Crystal; Case; Theory; Remark; Maxwellian-averaged ionization rate coefficient at an electron temperature of 2 eV [m³/s]; Maxwellian-averaged ionization rate coefficient at an electron temperature of 3 eV [m³/s]; Maxwellian-averaged ionization rate coefficient at an electron temperature of 5 eV [m³/s]; Maxwellian-averaged ionization rate coefficient at an electron temperature of 10 eV [m³/s]
gaseous OsO2Cl2; name: dichlorodioxoosmium; binary-encounter-Bethe (BEB) theory on G0W0 levels//ωB97X-D3(BJ); not checked against measurements; 2.2e-16; 2.1e-15; 1.6e-14; 9e-14
gaseous OsBr4; name: osmium tetrabromide; binary-encounter-Bethe (BEB) theory on G0W0 levels//ωB97X-D3(BJ); "not checked against measurements; a ground state's spin is unsure"; 9.7e-16; 7.1e-15; 4.1e-14; 1.9e-13